DFT results

1. antifluorite lithium telluride: HSE06's gap, shifted by Allen-Heine-Cardona theory (PBEsol) and a learned potential's expansion (of a structure that only it relaxed) calculated band gap at 300 K 3.03 eV
2. tetragonal K2PdF4 (potassium tetrafluoropalladate(II)) (space group No. 123): HSE06's gap, shifted by Allen-Heine-Cardona theory (PBEsol) and a learned potential's expansion (of a structure that only it relaxed) calculated band gap at 300 K 2.51 eV
3. beta-Mg3As2 (space group P-3m1): HSE06's gap, shifted by Allen-Heine-Cardona theory (PBEsol) and a learned potential's expansion (of a structure that only it relaxed) calculated band gap at 300 K 1.49 eV [lab value: Mg3As2 (cubic, Ia-3): band gap = 2.6 eV]
4. cubic KNa2Sb (space group No. 225): HSE06's gap, shifted by Allen-Heine-Cardona theory (PBEsol) and a learned potential's expansion (of a structure that only it relaxed) calculated band gap at 300 K 1.25 eV [lab value: band gap = 1.0 eV]